- antifluorite disodium telluride: r2SCAN+rVV10 formation energy -1.10 eV per atom [experimental value: formation enthalpy -351.3 kJ/mol, or -1.214 eV/atom (298 K)]
- thallium bismuth disulfide (TlBiS2) in R-3m, rhombohedral, electrons: HSE06 + spin-orbit coupling S at carrier concentration 1e+18 cm⁻³ and T = 900 K -112 μV/K, S at carrier concentration 1e+19 cm⁻³ and T = 900 K -263 μV/K, S at carrier concentration 1e+20 cm⁻³ and T = 900 K -163 μV/K